First-principles data

WF6 adsorbed on a full inhibitor layer of bis(dimethylamino)dimethylsilane (bound by SiMe2(NMe2)2 + H* → SiC4H12N* + C2H7N; 2.1 per nm²) on amorphous SiO2 with 4.1 OH per nm² (1.45 nm² cell) was studied in transition-state theory on HSE06-D3(BJ)//r2SCAN+rVV10 (remark: not checked against measurements; one patch of a glass that a learned potential made; the slab has a lower form; with estimated vibrations), where its log10 of the rate coefficient for molecular desorption in s⁻¹ at 250 °C equals 12.4 and its log10 of the rate coefficient for molecular desorption in s⁻¹ at 400 °C equals 13.1.

Tricarbonyl(2,3-dimethylbutadiene)ruthenium adsorbed on a full inhibitor layer of butanal (bound by butanal → C4H7O* + ½ H2; 3.8 per nm²), less one molecule per cell, on bare Ru(0001) surface (surface cell area 1.57 nm²) was studied in transition-state theory on optB88-vdW//r2SCAN+rVV10 (remark: not checked against measurements; it binds more strongly between the inhibitors; with estimated vibrations), where its log10 of the rate coefficient for molecular desorption in s⁻¹ at 150 °C equals 11.8.